* Ga2AlPAs2 [Pm, #6], substitutional N impurity at the P site (N_P) (next to 2 Al and 2 Ga), 1 in every 4 substituted: DFT-PBEsol a-axis lattice constant 6.757 Å, b 3.892 Å, cell parameter along the c axis 9.547 Å, average bond length at the dopant site (4 nearest neighbors) 2.064 Å, ΔV_atom/V_atom -4.482 %
* Bi4S3Te3 [P-1]: PBE+D3(BJ) a-axis lattice constant 4.200 Å, b 7.278 Å, cell parameter along the c axis 10.00 Å
* AgCu2Sn [Pmn21, #31], substitutional Ge impurity at the Sn site (Ge_Sn), 1 in every 8 substituted: DFT-PBEsol a-axis lattice constant 4.421 Å, b 4.959 Å, cell parameter along the c axis 5.527 Å, average bond length at the dopant site (12 nearest neighbors) 2.733 Å, ΔV_atom/V_atom -1.169 %
* GaB2As3 [P3m1, #156]: DFT-r2SCAN a-axis lattice constant 3.587 Å, cell parameter along the c axis 17.84 Å
* antimony selenide iodide [Pnma, #62], substitutional Te impurity at the I site (Te_I), doped with 12.5% tellurium: PBE+D3(BJ) a-axis lattice constant 8.612 Å, b 4.108 Å, cell parameter along the c axis 10.33 Å, average bond length at the dopant site (2 nearest neighbors) 3.020 Å, ΔV_atom/V_atom -0.843 %
* PtPdSe4 [P21/c, #14]: rev-vdW-DF2 a-axis lattice constant 5.790 Å, b 5.924 Å
* 2H-indium monoarsenide: DFT-PBEsol a-axis lattice constant 4.298 Å, cell parameter along the c axis 7.064 Å, ρ 5.577 g cm⁻³, average nearest-neighbor distance 2.636 Å, mean In–neighbor distance (4 nearest neighbors) 2.637 Å [expt.: a = 4.274 Å (wurtzite); InAs (F-43m): density = 5.655 g/cm³ (single crystal, 293 K)]
* Na2Zn3Te4 [P-43m]: DFT-PBEsol a-axis lattice constant 6.437 Å, ρ 4.685 g cm⁻³, average nearest-neighbor distance 2.768 Å, mean Na–neighbor distance (4 nearest neighbors) 2.787 Å